compound, space group, case, theory, remark, result
gaseous LiMe, -, name: methyllithium, ωB97M-V//ωB97X-D3(BJ), more diffuse functions might bind the anion more, energy of the relaxed anion relative to the anion at the neutral geometry -0.01 eV
(101) surface of α-cristobalite SiO₂ with a single-silanol density of 4.9 nm⁻², -, "O atom (in C3H7AlO; bonded to C and Al; accepting an H bond from O) of the adsorbed product of the step O-AlMe(OiPr)* + H → O-Al(OiPr)* + CH4 (earlier: AlMe2(OiPr) monomer binds at O-H and loses Me as CH4), coverage 0.61 per nm²", r2SCAN on r2SCAN+rVV10 geometries, the product may have lower forms, "Bader effective charge of oxygen in the ground state -1.37 e; Bader charge on core-ionised O, counting the hole's positive charge -0.80 e; ΔN_Bader of the adsorbate (core-hole state minus ground state, overestimates charge transfer) 0.15"
wurtzite ZnO, P63mc, "Se on O's site, charge +1, spin 1/2, about C1 symmetry", PBEsol on HSE06 geometries, -, combined contribution of all oxygen atoms to the net spin magnetisation 0.54 electrons; combined contribution of all selenium atoms to the net spin magnetisation 0.27 electrons; combined contribution of all zinc atoms to the net spin magnetisation 0.19 electrons
"Mo(110), with half a layer of O in threefold hollows (2×1)", -, "C atom (bonded to H and 2 O) of intact adsorbed HCOOH, coverage 0.89 per nm²", r2SCAN ΔSCF on r2SCAN+rVV10 geometries, "at best metastable, as a reacted form is lower", "C 1s binding energy (referenced to the Fermi level, calibrated to one measured line) 287.45 eV"
H/AlN(0001), -, "reaction Al(CH3)3(g) + H* → Al(CH3)2* + CH4(g) (exchange with a surface group; the molecule's C atom bonds to the surface group's H atom, and the rest of the molecule stays on the surface) at a surface Al atom, H on three top atoms in four, 1.00 nm² cell", rev-vdW-DF2//r2SCAN+rVV10, not checked against measurements; other bonds change too, activation barrier relative to the start of the reaction pathway 1.92 eV; apparent barrier referenced to separated reactants 0.08 eV; reverse reaction barrier relative to the adsorbed product state 1.94 eV
"loss of one H atom from adsorbed PH₃ to the Al/Rh-terminated RhAl(110) surface, leaving PH₂* and H*", -, -, harmonic transition-state theory on RPBE//rev-vdW-DF2, the saddle is mainly another motion than the bond's breaking, "log10 of the forward rate constant in s⁻¹ at 200 °C 9.9; log10 of the forward rate constant in s⁻¹ at 300 °C 10.2; log10 of the forward rate constant in s⁻¹ at 400 °C 10.4; log10 of the reverse rate constant in s⁻¹ at 300 °C, per site at unit coverages 6.2; log10 of the reactive sticking probability at 300 °C 0.0"
an O vacancy in amorphous In-Zn oxide (In:Zn = 1:1), -, 162-atom sample no. 2, HSE06 (relaxed in HSE06), a learned potential made the glass; not checked against measurements; the RPA puts such levels lower in energy, "CTL (+2/0) depth from the CBM, most stable site at each charge -0.20 eV"
Ir(111) with one fcc-bound O atom per four top-layer Ir atoms (2×2 periodicity), -, "C atom (bonded to 2 H and 2 C; 2.5 Å above the adsorbate-free surface's top heavy atom) of intact adsorbed Ru(EtCp)2, coverage 0.98 per nm²", r2SCAN ΔSCF on r2SCAN+rVV10 geometries, "not checked against measurements; partly dissociated, with a bond stretched by over 18%", "initial-state part of the C 1s shift (relative to C bonded to 2 H and 2 C in gaseous Ru(EtCp)2, after adding the adsorbate-free surface's work function) 1.48 eV"
XeF₂ on a chlorinated rutile TiO₂(110) slab with 2.6 terminal and 2.6 bridging Cl per square nanometre, -, "coverage 0.87 per nm², reacted: split into Xe (unbound) and 2 × F (on Ti), 2 Xe-F bonds opened", RPBE-D3//r2SCAN+rVV10, not checked against measurements; depends on the slab's thickness; other products may be lower, "reaction energy for chemisorption from the gas, with reaction at the surface (negative = exothermic) -3.34 eV"
substitutional Zn on the In site near the amorphous Al₂O₃/bixbyite In₂O₃(001) interface, -, 3.9 Å into the bixbyite In2O3 from interface 1, HISS, one site in one model; a metastable level in HSE06; the same calculation in HSE06 missed its lab check, E(+1/0) − E_V in bixbyite In₂O₃ 1.37 eV; E(0/-1) − E_V in bixbyite In₂O₃ 1.41 eV
"Si(100)-2×1 surface saturated with H–Si–Si–OH dimers, all oriented the same way within a row", -, "surface Si atom (bonded to O and 2 Si, and to O of the adsorbate; 1.4 Å below the adsorbate-free surface's top heavy atom) beside reacted MeCHO (inserted into a surface Si-Si bond), coverage 0.85 per nm²", r2SCAN ΔSCF on r2SCAN+rVV10 geometries, other products may be lower, "Si 2p3/2 BE (vs. E_vac of the adsorbate-free surface, one-point calibration to experiment) 105.21 eV; Si 2p3/2 relative binding energy (substrate line set to zero) 1.64 eV; ΔBE_initial(Si 2p3/2) vs. substrate peak 0.88 eV; Si 2p3/2 XPS shift due to final-state effects, measured from the substrate's own peak 0.76 eV"
asymmetric 43.2° grain boundary (5 -8 4)/(-10 -2 1) (Σ35) in bcc W, -, -, PBEsol + Landauer transport, the same calculation in r2SCAN missed its lab check, area-normalized resistance 1.36 fΩ m²; average probability that an electron coming from the (5 -8 4) grain is reflected 55.1 %; average probability that an electron coming from the (-10 -2 1) grain is reflected 57.1 %; specific Landauer conductance (per unit area) 0.4121 ×10¹⁵ S/m²
SrPt3Al2, P6/mmm, -, TASK, not checked against measurements; the lattice has imaginary phonons at 295 K in one or more functionals, areal ballistic conductance for transport normal to the (0001) plane 0.784 ×10¹⁵ S/m²; areal ballistic conductance for transport normal to the (10-10) plane 0.282 ×10¹⁵ S/m²; areal ballistic conductance for transport normal to the (11-20) plane 0.299 ×10¹⁵ S/m²; areal ballistic conductance for transport normal to the (10-11) plane 0.669 ×10¹⁵ S/m²; orientation-averaged ballistic conductance per unit area 0.510 ×10¹⁵ S/m²
the reaction Ni(CH2CHCH2)(Cp)* → Ni(cyclo[CCHCHCHCH])(CH2CHCH2)* + H* on Al/Ni-terminated NiAl(110) precovered with 3.2 I per nm², -, 0.94 nm² cell, harmonic transition-state theory on r2SCAN+rVV10//rev-vdW-DF2, "the same calculation in rev-vdW-DF2 missed its lab check on clean surfaces' barriers; the layer rearranges into a higher form than its reference, and a lower one may exist", "log10 of the reverse rate constant in s⁻¹ at 300 °C, per site at unit coverages 0.6"
CH₂CHCHCH₂O* dissociation to CH₂CHCCH₂O* + H* at the (10-15) surface of ruthenium, -, -, rev-vdW-DF2, this method missed its lab check, energy barrier for the surface reaction from the adsorbed initial state 0.60 eV
PtSi, #62, "unsupported 0.56-nm-thick nanosheet with (100) faces, made, 8 atomic layers, both faces Si-terminated and cut 0.96 Å above the next Pt layer, 300 K, current along [001]", PBEsol on rescaled r2SCAN geometries, not checked against measurements, ballistic conductance per unit width at E − E_F = -0.2 eV 6.32 G₀/nm; ballistic conductance per unit width at E − E_F = -0.1 eV 6.52 G₀/nm; ballistic conductance per unit width at E − E_F = +0.1 eV 3.46 G₀/nm; ballistic conductance per unit width at E − E_F = +0.2 eV 2.67 G₀/nm
gaseous ZrCl4(PH3), -, name: tetrachloro(phosphine)zirconium, ωB97X-D3(BJ), -, ZPE 0.887 eV
a-HfO₂ with OH coverage of 6.7 nm⁻², -, "Al atom (bonded to 3 C, and to O of the surface) of intact adsorbed AlEt3, coverage 0.84 per nm²", r2SCAN on r2SCAN+rVV10 geometries, "one small patch, and a learned potential made the glass", "Bader effective charge of aluminum in the ground state 2.31 e; Bader charge on core-ionised Al, counting the hole's positive charge 2.39 e; ΔN_Bader of the adsorbate (core-hole state minus ground state, overestimates charge transfer) 0.16"
Ag, Fm-3m, "vacancy of Ag, in the lowest form on its migration path", GGA-PBEsol, this method missed its lab check, V_rel -5.3 Å³
"wz-AlN:Zn,Zr with 8.33% Zn and 8.33% Zr as percentages of all cation sites", -, "stress-free, one quasi-random Al40Zn4Zr4N48 cell, lowest unconstrained path found for polarization reversal in 48 formula units", r2SCAN+rVV10, -, volume per cation at the transition state 22.04 Å³; axial ratio c/a at the transition state 1.576; calculated bandgap (at the transition state) 2.51 eV
solid Al(C14H26N3)(Me)2 (C14H26N3 has SMILES CC(C)(C)NCc1ccc(CNC(C)(C)C)[n-]1), -, "molecular crystal, space group P-1, 2 formula units per primitive cell", rev-vdW-DF2, -, calculated density 1.091 g/cm³
sulfur atom replacing oxygen in a free-standing SnO monolayer, -, -, dielectric-dependent range-separated hybrid r2SCAN, such values missed their lab check, (0/−1) charge transition level above the VBM 3.97 eV; (0/−1) charge transition level below the CBM 1.65 eV; ε(0/-1) vs. vacuum -3.08 eV
clean Si₀.₂₅Ge₀.₇₅(001)-(2×1) surface, -, "reaction SiH4(g) → SiH3* + H* (dissociative adsorption) at the two atoms of one dimer (bare Si and bare Si), 2.51 nm² cell", rev-vdW-DF2//r2SCAN+rVV10, r2SCAN+rVV10 missed its lab check on barriers; one random arrangement of the alloy, forward reaction barrier from the adsorbed state 0.31 eV; apparent barrier referenced to separated reactants 0.04 eV; activation energy of the reverse reaction 1.96 eV; effective energy barrier (largest climb from any state to any later state on the path) 0.31 eV
Cl-terminated Si(001)-(2×1), -, "reaction GeH4(g) + Cl* → GeH3* + HCl(g) (exchange with a surface group; the two bonds swap partners) at a surface Ge atom next to Ge, 2.36 nm² cell", RPBE//r2SCAN+rVV10, not checked against measurements; includes a rearrangement after desorption, desorption energy of the gaseous product -0.93 eV